Ca<sub>2</sub>SO [P4/mmm] / HSE06+D3(BJ) / calculated band gap: 3.5 eV